Calculated properties

gaseous GaMe(Me-amd) (name: (N,N'-dimethylacetamidinato)(methyl)gallium) was studied in binary-encounter-Bethe (BEB) theory on Hartree-Fock orbitals with an ωB97M-V threshold (remark: this method missed its lab check), where its maximum of the total ionization cross section σ$_{ion}$(E) for electron collisions equals 20.0 Å².

Within binary-encounter-Bethe (BEB) theory on G0W0 levels//ωB97X-D3(BJ), gaseous Co(CO)2(NO)(OH2) (name: aquadicarbonyl(nitrosyl)cobalt) (remark: not checked against measurements; spin-contaminated) is found to have a maximum of the total ionization cross section σ$_{ion}$(E) for electron collisions of 16.3 Å² and an electron energy E$_{max}$ at peak ionization cross section of 98 eV.

gaseous MnCp(CO)(PH3) (name: carbonyl(cyclopentadienyl)(phosphine)manganese) was studied in binary-encounter-Bethe (BEB) theory on G0W0 levels//ωB97X-D3(BJ) (remark: not checked against measurements; a ground state's spin is unsure), where its maximum of the total ionization cross section σ$_{ion}$(E) for electron collisions equals 25.1 Å² and its electron energy E$_{max}$ at peak ionization cross section equals 76 eV.

Within binary-encounter-Bethe (BEB) theory on Hartree-Fock orbitals with an ωB97M-V threshold, gaseous Sn(NMe2)2 (name: bis(dimethylamido)tin) (remark: this method missed its lab check) is found to have a maximum of the total ionization cross section σ$_{ion}$(E) for electron collisions of 20.0 Å².